| formula | symmetry | system | method | remark | result |
|---|---|---|---|---|---|
| HfO₂ in the antipolar Pbca structure, dual-substituted on the cation sublattice with 6.25% Y and 6.25% Ta | - | on a (001) polar-phase template at +2% epitaxial strain, in its own energetically favored orientation, one Hf₂₈Y₂Ta₂O₆₄ quasirandom configuration | HSE06 on r²SCAN+rVV10 geometries | not checked against measurements | HOMO offset relative to the polar Pca2_1 film, with levels aligned at the anions -0.05 eV; conduction band edge relative to that of the polar Pca21 film, with levels aligned at the anions -0.16 eV |
| (Ca, O)-codoped rock-salt Al₀.₇₅Sc₀.₂₅N with 4.17% of the cations replaced by Ca and 4.17% of the anions by O | - | zero pressure, one Al₃₄Sc₁₂Ca₂N₄₆O₂ SQS | PBEsol | not checked against measurements | unit-cell dimension a 4.207 Å |
| SiHI₂ adsorbed on the silicon-terminated (112) face of tetragonal WSi₂ already covered with 5.6 iodine atoms per square nanometer | - | supercell area of 1.24 nm² | rev-vdW-DF2 | this method missed its lab check on clean surfaces; the surface itself rearranges; the layer rearranges into a higher form than its reference, and a lower one may exist; the layer has a lower arrangement that the search missed; may include a further rebuilding of the surface | E_form (ref. HI(g), SiH₄(g), H₂(g)) -1.30 eV |
| (100) LiF surface | - | ligand transfer F* + SiBr(CH3)3 → Br* + SiF(CH3)3, which hands Br to a top Li atom (originally bonded to 5 F), 1.18 nm² supercell | RPBE//r²SCAN+rVV10 | not checked against measurements; the product has a lower form | E_rxn, isolated reactants to isolated products 1.06 eV; energy change on desorption of the gaseous product 0.04 eV |
| anatase TiO₂ co-doped with 2 Y and 1 Mo on Ti sites per 16 formula units | - | fully optimized lattice, most stable atomic arrangement found | PBEsol | the same calculation in r2SCAN+rVV10 missed its lab check; the rutile cell is partly reconstructed; the rutile cell can't hold a distortion that may lower it; these methods wrongly put other TiO2 phases below rutile | E − E_rutile -48.4 meV per formula unit |
| aqueous-phase hydrolysis of the In-O linkage by water in the InCl₂(H₂O)-OIn(OH)₂(H₂O) cluster representing In₂O₃ | - | hydrolysis in pure water, 3 additional explicit water molecules | r²SCAN-D4/SMD//B3LYP-D4 | this method missed its lab check; the change with temperature is unreliable; the metal has fewer neighbors than in many solids, so may react far more easily than its film; the metal may hold too few waters; ωB97M-V's barriers on metals are below measured ones; forms with a further bridge, which can be much lower, were left out | log10(k_Eyring/s⁻¹) per bond at 80 °C in pure water 7.6; log10(k_Eyring/s⁻¹) per bond at 160 °C in pure water 8.7 |
| the reaction CH2NH* → CH2N* + H* on Si/Ti-terminated Ti5Si3(0001) | - | - | harmonic transition-state theory on rev-vdW-DF2 | this method missed its lab check on barriers; the program warned about an electronic state | log10(kf/s⁻¹) at 200 °C 8.9; log10(kf/s⁻¹) at 300 °C 9.8; log10(kf/s⁻¹) at 400 °C 10.4; log10 of the backward rate constant in site⁻¹ s⁻¹ at 300 °C and unit coverages -5.3; log₁₀ of the surface reaction probability per collision from the gas phase at 300 °C 0.0 |
| ScAl | No. 221 | Li diffusion via vacancies, substitutional on the Al site, paired with V_Al | PBEsol on r²SCAN geometries | not checked against measurements; the whole cell distorts, so it may depend on the cell's size; an upper bound; activation energies built on it missed their lab check | Em (3D) 2.71 eV; energy of the highest solute–vacancy exchange transition state above the lowest-energy solute–vacancy pair 1.79 eV |
| α-cristobalite SiO₂(101) surface with 4.9 single silanol groups/nm² | - | reaction Ga-O-H* + LaCp3 → Ga-O-La(C5H5)2* + CpH (next cycle's ligand exchange; following O-H* + GaMe3 → O-GaMe2* + CH4 and then O-GaMe2* + H2O → O-GaMe(OH)* + CH4 and then O-GaMe(OH)* + H2O → O-Ga(OH)2* + CH4; the grafted Ga is bonded to one O and one OH of the surface), cell area 1.63 nm² | rev-vdW-DF2//r²SCAN+rVV10 | not checked against measurements; the reference surface relaxed to a lower form; the starting fragment isn't quite the equation's | E_ads before reaction (negative = bound) -1.33 eV; E(separated products) − E(separated reactants) -0.72 eV; reaction energy ΔE from non-interacting reactants to adsorbed products, desorption not included -1.52 eV; energy required to desorb the gaseous product 0.80 eV |
| hydroxylated α-phase Al₂O₃(0001) at 15.3 bridging OH per nm² | - | reaction O-AlH2(NMe3)* + H2O → O-AlH(OH)(NMe3)* + H2 (co-reactant's ligand exchange; following O-H* + AlH3(NMe3) → O-AlH2(NMe3)* + H2; the grafted Al is bonded to one O and one OH of the surface), cell area 1.37 nm² | r²SCAN+rVV10 | not checked against measurements | E_ads before reaction (negative = bound) -0.71 eV; E(separated products) − E(separated reactants) -1.30 eV; reaction energy from separated reactants to separated products at the most favorable site found -1.40 eV; reaction energy ΔE from non-interacting reactants to adsorbed products, desorption not included -1.41 eV; energy required to desorb the gaseous product 0.10 eV |
| aqueous Si-Si bond oxidation by H₂O₂ with added HCl in the SiH(SiH₃)(OH)-SiH₃ cluster used to model silicon | - | stepwise oxidation mechanism, with 3 additional explicit waters, etchant as a preformed complex at 1 M | ωB97M-V/C-PCM//B3LYP-D4 | this method missed its lab check | Gibbs free energy of the reactant complex relative to the separated reactants at 25 °C 13.3 kJ/mol; free energy of TS1 with respect to the isolated reactants at 25 °C (Si–O formation with 2 H transfers) 40.4 kJ/mol; Gibbs free energy change for forming the intermediate adduct from the separated reactants at 25 °C 33.4 kJ/mol; Gibbs energy of the second transition state relative to the separated reactants (2 Si-O bonds form, Si-Si breaks, O-O breaks and H transfer, 25 °C) 96.0 kJ/mol; Gibbs free energy change from the separated reactants to the product complex at 25 °C -525.5 kJ/mol |
| single Bi adatom at a densely packed step edge of Ag(100) | - | - | transition-state theory on r²SCAN+rVV10 | this method missed its lab check on barriers; the prefactor is assumed, and may be tenfold off | per-path rate constant for interlayer exchange down the step at 25 °C 3000 s⁻¹; per-path rate constant for interlayer exchange down the step at 100 °C 170000 s⁻¹; per-path rate constant for interlayer exchange down the step at 250 °C 1.7e+07 s⁻¹; per-path rate constant for interlayer exchange down the step at 400 °C 2.2e+08 s⁻¹ |
| the reaction Rh(C2H4)2(acac)* → Rh(CH3C(O)CHC(CH2)O)(C2H4)2* + H* on Rh(211) precovered with 11.2 H per nm² | - | 1.78 nm² cell, acac: acetylacetonate | RPBE//rev-vdW-DF2 | any barrier to entering the layer is left out | TS energy vs. gas-phase reactant 1.41 eV |
| V_C near the SiO₂/4H-SiC(11̄00) interface | - | depth 0.2 Å on the 4H-SiC side of interface 1, 1O+3Si coordination | HSE06 | one site in one model; one charge is only metastable; the defect moves or rebonds away from this site; its rebonding leaves an atom further out short of a bond; not converged with the cell's size; this method missed its lab check; includes rebonding | configuration coordinate displacement ΔQ for the 0/-2 transition 4.1 amu^½ Å |
| cleavage of cyclo[C(CH₃)(SiCl₃)CHCHCHCH]* to cyclo[C(CH₃)(SiCl₂)CHCHCHCH]* + Cl* on HfSi(210), Si termination, with axis lengths b < c < a | - | - | RPBE//rev-vdW-DF2 | the reactant is unbound in this method, so this means little | energy barrier for the surface reaction from the adsorbed initial state 1.09 eV |
| bare Pt(111) surface | - | ordered monolayer of the thiol C10H5F17S (R-SH → RS* + ½ H2, R = 1H,1H,2H,2H-perfluorodecyl) | rev-vdW-DF2 | this kind of calculation missed its lab check | molecular areal density of lowest energy per molecule (candidates 2.5, 3 and 3.75) 2.50 molecules/nm² |
| C₂H₅(ad) on a Mo(110) slab preloaded with 2.3 C5H4Et groups per nm² | - | supercell area of 1.75 nm² | rev-vdW-DF2 | this method missed its lab check on clean surfaces; the clean surface's cell may differ in width | change in E_ads with respect to the pristine surface (positive = less strongly bound) 0.50 eV |
| fluorinated bixbyite In2O3(111), with 3.4 bridging F per nm² | - | etch step *InF2 + *O + HF(g) + H2O(g) → *InF2-F + *O-H + H2O(g) (HF splitting its H-F bond over InF2 and O, with H2O as the proton's relay), 1.78 nm² cell | RPBE//r²SCAN+rVV10 | not checked against measurements; no saddle was found; the barrier from the intact adsorbed state is unknown | largest forward energy span between any two states of the reaction profile, including desorption 0.35 eV |
| CH₃N(ads) → CH₃(ads) + N(ads) on Al-terminated D023-ZrAl₃(110) | - | - | rev-vdW-DF2 | not checked against measurements | reaction energy with each species adsorbed separately -0.17 eV |
| a Si dangling bond (backed by two O and one Si) near the interface of SiO2 on Si(110) | - | 1.4 Å into the amorphous SiO2 from interface 1, total charge 0, reaction: Si-H + HCl → Si-Cl + H2 | RPBE | one path at one site in one model; the products have a lower arrangement; not checked against measurements | backward barrier 1.53 eV; ΔE = E_final − E_initial -0.25 eV |
| zirconia | No. 137 | tetragonal structure, uniaxial tension along [100], other stresses relaxed | r2SCAN | past the first instability in r2SCAN | true stress at 17.5% elongation 22.2 GPa; true stress at 20% elongation 23.2 GPa; true stress at 22.5% elongation 24.5 GPa; true stress at 25% elongation 25.8 GPa; true stress at 27.5% elongation 26.9 GPa; true stress at 30% elongation 27.4 GPa |
| F-covered W(100) at a coverage of 7.5 F atoms/nm², starting from the clean surface | - | removal of one surface atom as WF(g), 0.80 nm² supercell | r²SCAN+rVV10 | not checked against measurements; an upper bound; r2SCAN+rVV10's magnetism here may be an artefact | removal energy at the easiest site found, with any ligands taken from the surface 8.54 eV |
| interstitial O near the HfO₂/Si(001) interface | - | 6.5 Å into the amorphous HfO2 from interface 1, the upper (001) face of Si against HfO2, bonded to 3 Hf + 1 O at charge 0, bonded to 3 Hf at charge -2 | HISS | one site in one model; shallow levels aren't counted; includes a wider rearrangement of the stack; its depth differs with its charge | stable defect charge state q from VBM to CBM of Si -2 e |
| Si-O scission by HF(aq) + H₃O⁺(aq) in SiF₃-OAl(OH)₂(H₂O) (Al silicate cluster) | - | 3 additional explicit water molecules, 1 M preassociated etchant, associative pathway | PBE0-D3(BJ)/SMD//B3LYP-D4 | this method missed its lab check; includes the metal's uptake of water; the metal may hold too few waters; forms with a further bridge, which can be much lower, were left out | Gibbs free energy of the reactant complex relative to the separated reactants at 25 °C -56.8 kJ/mol; relative Gibbs energy of TS1 (Si-F formation, 25 °C, separated reactants taken as zero) -31.7 kJ/mol; G(first intermediate, adduct) − G(separated reactants) at 25 °C -52.2 kJ/mol; ΔG‡ of TS2 (2 H transfers) measured from the separated reactants at 25 °C -20.5 kJ/mol; G_rel of intermediate 2 (adduct, 25 °C, reference: reactants at infinite separation) -30.9 kJ/mol; ΔG‡ for Si-O bond formation via TS3 measured from the separated reactants at 25 °C -16.6 kJ/mol |